Simulation summary

Ni1 Pd2 Ti1 (space group P4/mmm, no. 123) (P = 9 GPa) was studied in r²SCAN+rVV10, where its volume per atom equals 13 Å^3/atom.
As2 Ga1 In5 Sb4 (space group C2, no. 5) was studied in r²SCAN+D3(BJ)-ATM+SOC, where its volume per atom equals 31 Å^3/atom.
SrCaF2 (space group R-3m) was studied in HSE06, where its volume per atom equals 23 Å^3/atom.
Mg1 Sn8 (space group I4/mmm, no. 139) was studied in HSE12s, where its volume per atom equals 26 Å^3/atom.
Within r²SCAN+D3(BJ), C1 La5 (space group R-3m, no. 166) is found to have a volume per atom of 32 Å^3/atom.
Within r2SCAN, As2 Sb1 Zn1 (space group Cm, no. 8) is found to have a volume per atom of 22 Å^3/atom.
Within PBEsol, Cu1 Ga1 Te4 Zn2 (space group I-42m, no. 121) (ε_biax = -1.6% in the (100) plane) is found to have a volume per atom of 27 Å^3/atom.
Hf7ZrO4 (space group Cm) was studied in PBEsol, where its volume per atom equals 15 Å^3/atom.
Ge1 La2 Ru2 Si1 (space group P4mm, no. 99) (P = 2 GPa) was studied in HSE06, where its volume per atom equals 21 Å^3/atom.
Sn3Si5 (space group R3m) (at 4 GPa) was studied in rev-vdW-DF2, where its volume per atom equals 25 Å^3/atom.
Hf3 N4 Ta1 (space group Pmm2, no. 25) (+2.25% uniaxial deformation along [100]) was studied in r²SCAN+D3(BJ)-ATM, where its volume per atom equals 11 Å^3/atom.
Be2 Cd1 Hg1 Te4 (space group P3m1, no. 156) was studied in PET-MAD-S 1.6 (machine-learned potential), where its volume per atom equals 29 Å^3/atom.
Within HSE06, MgGeSe2 (space group P-3m1) is found to have a volume per atom of 22 Å^3/atom.
Cd1 Se1 Sn1 Te1 (space group Pmc21, no. 26) was studied in rVV10, where its volume per atom equals 30 Å^3/atom.
Within PBE0+SOC, Sc2 Se3 (space group Pnma, no. 62) (ε_biax = +4.5% in the (001) plane) is found to have a volume per atom of 22 Å^3/atom.
Within r2SCAN, Ge7 Si3 (space group R3m, no. 160) (ε_biax = +1% in the (0001) plane) is found to have a volume per atom of 22 Å^3/atom.